Q: What does PBEsol give for a neutral yttrium vacancy in Y2Pt3ZnGa4 (P-4m2, #115) (30-atom host supercell)?
A: The DOS near EF (about ±0.4 eV) is 0.505 states/eV per atom.